First-principles data

* β-Si3N4(0001) with 6.0 OH and 6.0 NH per nm², etch step (*N)2(*NH)Si(OH) + HF(g) + NH3(g) → (*N)2SiF(OH)···*NH2 + NH3(g) (HF adding across the Si-N back bond (to *NH), with NH3 as the proton's relay), 1.50 nm² cell: r2SCAN+rVV10 (remark: not checked against measurements; the surface is metastable, as it has a lower form) reaction energy (from the separated reactants to the separated products) 0.32 eV, reaction energy (from the separated reactants to the adsorbed products, before desorption) -0.38 eV, desorption energy of the gaseous product 0.69 eV
* gaseous GaOBr, name: bromooxogallium: G0W0@ωB97X-D3(BJ)//ωB97X-D3(BJ) binding energy of occupied level 1 (counted from the highest, with levels of like energy grouped) 10.4 eV
* Ag3Sn (space group Pmmn), D0a structure, axes b < c < a, in tension along [001], other stresses relaxed: GGA-PBEsol (remark: not checked against measurements; in r2SCAN an instability sets in before the peak) engineering tensile strain at the peak stress 18.6 %
* gas-phase protolysis Ni(tmeda)ClF + HF → Ni(tmeda)F2 + HCl, tmeda: tetramethylethylenediamine: collision-limit rate theory on PW6B95-D3(BJ)//ωB97X-D3(BJ) (remark: the same calculation in ωB97M-V missed its lab check on rates; no saddle was found, and the real rate may be far lower) log10 of an upper bound on the rate constant in cm³ molecule⁻¹ s⁻¹ (100 °C, high-pressure limit) -17.5, log10 of an upper bound on the rate constant in cm³ molecule⁻¹ s⁻¹ (200 °C, high-pressure limit) -15.7, log10 of an upper bound on the rate constant in cm³ molecule⁻¹ s⁻¹ (300 °C, high-pressure limit) -14.5, log10 of an upper bound on the rate constant in cm³ molecule⁻¹ s⁻¹ (400 °C, high-pressure limit) -13.7
* HfO2 (space group Pca2_1), F_{O}–Zr_{Hf} center, charge 0, spin 1/2, on the O site with 3 Hf at a mean 2.10 Å, about C1 symmetry, nucleus: Zr with 6 O at 2.10 to 2.38 Å and 1 F at 2.21 Å, part of the defect and with the most spin: r2SCAN on HSE06 geometries (remark: hardly checked against measurements for such a metal; the electron may be partly the host's own; the orbital term is left out, and may be large; the isotropic part lacks core polarization; in a test radical the isotropic part was over 25% off the all-electron value) axial ⁹¹Zr hyperfine coupling b (A∥ = a + 2b) -12.2 MHz
* WSi2 (space group I4/mmm), Ir diffusion via vacancies, starting from Ir on Si's site and a vacancy of Si, whose lowest pair has Ir moved to W's site: r²SCAN (remark: not checked against measurements; may not be converged with the cell's size; the host rearranges differently round the pair and the lone vacancy) solute-vacancy binding energy (positive if they attract) 0.93 eV
* the aqueous cleavage of the Ge-Si bond of GeH2(OH)-SiH3 (a cluster model of SiGe) by water (helped by NH3), 3 further explicit waters, etchant at 1 mol/L, direct path with no adduct: LC-ωPBE-D3(BJ)/SMD//B3LYP-D4 (remark: this method missed its lab check; ωB97M-V's barriers for Ge and SiGe are far above those from measured etch rates) Gibbs energy barrier at 25 °C (largest rise from the reactants or any minimum reached first) 137.3 kJ/mol, log10 of the Eyring rate per bond in s⁻¹ (25 °C, 1 mol/L of etchant) -11.3
* wurtzite GaN (space group P63mc), As on N's site next to interstitial H, charge 0, spin 1/2, about Cs symmetry, nucleus: As with 4 Ga at 2.27 to 2.30 Å, part of the defect, 3.21 Å from the atom with the most spin: PBEsol on HSE06 geometries (remark: this charge is never the stable one; the sign means little, as η is near 1) quadrupole coupling eQVzz/h of ⁷⁵As 14.2 MHz
* PtSSe-on-GaS bilayer, AbbA CaB stacked, with the PtSSe layer ordered Se-Pt-S upward, sites lettered from the bottom, anions in capitals, strained to a common lattice: optB86b-vdW (remark: not checked against measurements) valence band maximum relative to the vacuum above -6.485 eV, conduction band minimum relative to the vacuum above -4.981 eV
* reactant complex of the gas-phase oxygen transfer WCp2 + N2O → WOCp2 + N2, triplet: PW6B95-D3(BJ)//ωB97X-D3(BJ) (remark: not checked against measurements; strong spin-orbit coupling is left out) enthalpy at 298 K relative to the separated reactants -10.2 kJ/mol
* a free-standing (111) film of 6 cation layers cut from polar orthorhombic (Pca21) Hf0.5Zr0.5O2, polar axis c, Hf and Zr in alternate planes, 1×2 cell, with 2 × (OH⁻ added on the positive face and H⁺ added on the negative face), doped with 2 Y for Hf and 1 O vacancy per 91 Å² cell, dopants in the outermost cation layer at the polarization's positive face: r2SCAN on r2SCAN+rVV10 geometries (remark: the same calculation in r2SCAN+rVV10 missed its lab check; includes a lasting rearrangement of the host) segregation energy from the film's middle (negative if favorable) -1.692 eV per Y
* reaction of Ga(C2H5)2(OH) with H2O to form Ga(C2H5)(OH)2 and C2H6 in the gas phase: ωB97X-D3(BJ) Ga-C distance (reacting bond in the first reactant) 1.97 Å, Ga-C Mayer bond order (reacting bond in the first reactant) 1.02, Hirshfeld charge on the Ga in the first reactant 0.54 e, H-O distance (reacting bond in the second reactant) 0.96 Å, H-O Mayer bond order (reacting bond in the second reactant) 1.00
* the reaction CH3CH2I* → CH2CH2I* + H* on Ru(0001) precovered with 4.9 I per nm², 1.02 nm² cell: r2SCAN+rVV10//rev-vdW-DF2 (remark: the same calculation in rev-vdW-DF2 missed its lab check on clean surfaces' barriers; the clean surface's value is doubtful) energy of the transition state less that on the clean surface, both relative to the gas 1.71 eV
* H3O⁺-assisted Si–O bond cleavage by H3PO4 in the low-k organosilicate cluster model Si(CH3)(OH)2-OSi(OH)3 in aqueous solution, 3 further explicit waters, etchant at 1 mol/L, its parts already together, an alternative to the lowest path found, associative path: LC-ωPBE-D3(BJ)/SMD//B3LYP-D4 (remark: this method missed its lab check) Gibbs energy barrier at 25 °C (largest rise from the reactants or any minimum reached first) 80.4 kJ/mol
* gaseous TaCl4(NHMe), name: tetrachloro(methylamido)tantalum: CCSD(T)//ωB97X-D3(BJ) (remark: not checked against measurements) vertical ionization energy 10.18 eV, adiabatic ionization energy 8.96 eV, vertical electron affinity 1.87 eV, adiabatic electron affinity 2.15 eV, anion vertical detachment energy 2.40 eV
* NiAl (space group Pm-3m), random distribution of Ta on the Al sublattice, 2.8 per 100 lattice sites, or 6% of the Al sites, begun with parallel moments: GGA-PBEsol density of states at the Fermi level 0.40 states/(eV atom)
* Ti_2 cluster on H-terminated 4H-SiC(0001) (one H per top-layer Si atom), lowest form found, including any reaction with the surface: GGA-PBEsol (remark: the same calculation in r2SCAN+rVV10 missed its lab check; it reacts with the surface, and a lower structure may well be missing) binding energy per atom against isolated adatoms (positive if bound) 1.33 eV
* ferroelectric LiTaO3, Mn_{Li} center: DD-RSH-CAM (remark: this charge state isn't settled) distance from the Mn atom to its nearest neighbour, O (charge +6) 1.83 Å, displacement of the Mn atom from the lattice site (charge +6) 0.46 Å, distance from the Mn atom to its nearest neighbour, O (charge +5) 1.83 Å, displacement of the Mn atom from the lattice site (charge +5) 0.42 Å, distance from the Mn atom to its nearest neighbour, O (charge +4) 1.83 Å, displacement of the Mn atom from the lattice site (charge +4) 0.37 Å
* non-crystalline Ga-Zn oxide of metal composition Ga:Zn = 1:1, Zn atom (neighbours O at 1.97, 1.98 and 2.06 Å; H at 1.62 Å; nearest metal Ga at 3.02 Å; 1.62 Å from the defect) at interstitial H (charge -1; as H on metal; nearest metals Zn at 1.6 Å, Zn at 1.7 Å, Ga at 3.2 Å, Ga at 3.2 Å and Ga at 3.5 Å): HSE06 on r2SCAN geometries (remark: such values missed their lab check; a learned potential made the glass; usually not the lowest form at this charge; includes a lasting rearrangement of the glass) quadrupole coupling C_Q of ⁶⁷Zn -23.7 MHz, field-gradient asymmetry η 0.62
* hydroxylated α-Al2O3(0001) surface with 5.1 terminal and 5.1 bridging OH groups per nm², N atom (bonded to 2 H and C, and to Al of the surface; donating an H bond to O) of intact adsorbed aniline, coverage 0.73 per nm²: r2SCAN ΔSCF on r2SCAN+rVV10 geometries (remark: not checked against measurements; at best metastable, as a reacted form is lower; a bond of the surface opens) core-level N 1s binding-energy shift (relative to N bonded to 2 H and C in gaseous aniline) 1.29 eV, initial-state part of the N 1s shift (relative to N bonded to 2 H and C in gaseous aniline) 2.34 eV, final-state (screening) part of the N 1s shift (relative to N bonded to 2 H and C in gaseous aniline) -1.05 eV
* one substitutional hydrogen atom on the molybdenum sublattice 2.3 Å beneath the Mo/Si-terminated (110) facet of tetragonal-phase MoSi2, H sits at the side of the vacancy, whose formation is included: BEEF-vdW on rescaled rev-vdW-DF2 geometries (remark: the same calculation in rev-vdW-DF2 missed its lab check on pure metals) substitution energy (H taken from gaseous ½ H2, Mo returned to solid Mo) 4.22 eV, segregation energy (from the like site 4.6 Å deep, negative if this site is favored) -0.32 eV
* amorphous ZrSiO4, reaction Si-O + H2 → Si-H + H-O of one molecule with one Si-O bond, at one 1.64 Å bond picked as typical, with the attacked Si bonded to 4 O, and the leaving O to 2 Si at an angle of 120° to the bond: transition-state theory on r2SCAN+rVV10 (remark: not checked against measurements; a learned potential made the glass; other bonds change too; the search is unsure in glasses with a metal; the highest of 2 saddles; no tunnelling or back reaction) log10 of the rate constant in s⁻¹ (once the molecule is beside the bond, 400 °C) -6.5, log10 of the rate per bond in s⁻¹ (in equilibrium with the gas at 1 bar, 400 °C) -12.2, log10 of the rate constant in s⁻¹ (once the molecule is beside the bond, 900 °C) 0.9, log10 of the rate per bond in s⁻¹ (in equilibrium with the gas at 1 bar, 900 °C) -4.2
* antipolar orthorhombic Pbca Hf0.5Zr0.5O2 with a thulium cation fraction of 6.25% and a compensating oxygen-vacancy concentration of 1.56% of O sites, stress-free, one quasi-random Hf15Zr15Tm2O63 cell: r2SCAN+rVV10 mean Bader charge of Tm 2.20 e, mean Bader charge of Hf 2.73 e, mean Bader charge of Zr 2.69 e, mean Bader charge of O -1.36 e
* non-crystalline In-Ga oxide of metal composition In:Ga = 1:2, O atom (bonded to 2 In and 1 Ga at 1.82 to 2.12 Å), defect-free, quenched sample 4: HSE06 on r2SCAN geometries (remark: such values missed their lab check; a learned potential made the glass) quadrupole coupling C_Q of ¹⁷O 5.23 MHz